With HSE06 ΔSCF on r2SCAN+rVV10 geometries, we obtain for a Cl atom (bonded to Hf) of intact adsorbed HfCl4 on bare (0001) face of beta-Si<sub>3</sub>N<sub>4</sub> (adsorbed at a surface density of 0.67 × 10¹⁴ per cm²) (remark: not checked against measurements; the surface is metastable, as it has a lower form; partly dissociated, with a bond stretched by over 18%) a Cl 2p3/2 XPS chemical shift referenced to the Cl atom bonded to Hf in the free HfCl<sub>4</sub> molecule of -2.39 eV.